DFT results

Formula	System	Theory	Remark	TS distance between the H and Si atoms that become bonded [Å]	TS bond length of the Si–H bond that is cleaved [Å]	Lower bound on the magnitude of the imaginary frequency at the transition state [cm⁻¹]
otherwise clean (2×1)-Si(001) with a lone Ge atom right below the active site	reaction SiH3* → SiH2* + H* (decomposition of an adsorbed fragment; the group's H moves to a surface Si atom that is three or more bonds from its site) at the two atoms of one dimer (Si-SiH3 and Si-H), 2.36 nm² supercell	r2SCAN+rVV10	a bare dimer is flat rather than buckled in some state; a structure isn't fully relaxed	1.67	1.99	869